Crystal	Symmetry	Case	Theory	Remark	Result
single Ga atom on free-standing monolayer 1H-WSe2 with a V_WSe3 vacancy complex (one W and three neighbouring Se, cut from the upper face)	-	-	r2SCAN+rVV10	this method missed its lab check	binding strength at the deepest site, measured from the isolated atom (positive if bound) 3.16 eV; energy of the transition state for crossing the sheet, with the free atom as zero -2.18 eV; lowest-energy-site energy with respect to bulk gallium -0.13 eV; energy change on moving one Ga atom from the bulk to the transition state for crossing the sheet 0.86 eV; energy change from an adatom on the pristine sheet to the most stable site -2.23 eV; transition-state energy for passing through the sheet, relative to an adatom on the pristine sheet -1.25 eV
single Mg atom on freestanding 1H-WSe2 monolayer with two adjacent Se vacancies in the top Se layer	-	-	RPBE on r2SCAN+rVV10 geometries	the same calculation in r2SCAN+rVV10 missed its lab check	binding strength at the deepest site, measured from the isolated atom (positive if bound) 0.73 eV; energy of the transition state for crossing the sheet, with the free atom as zero 2.87 eV; energy change from an adatom on the pristine sheet to the most stable site -0.78 eV; transition-state energy for passing through the sheet, relative to an adatom on the pristine sheet 2.82 eV
one carbon atom on defect-free free-standing single-layer hexagonal BN	-	-	r2SCAN+rVV10	barely checked against measurements; a lower state that displaces an atom of the sheet isn't counted	energy released on binding the free atom at its most stable site 1.06 eV
orthorhombic nickel monosilicide	Pnma	C-H complex (off-center substitutional C at the Ni site, interstitial H), MnP structure type, 96-site supercell model, r = 2.57 Å, 1 common host neighbor, C next to 4 Si and 1 Ni, H next to 2 Ni and 2 Si	r2SCAN	not checked against measurements; may include binding to the vacancy beside C; the interaction reaches far, so further shells and periodic images may matter	binding energy of the complex (positive if association is favoured) 0.083 eV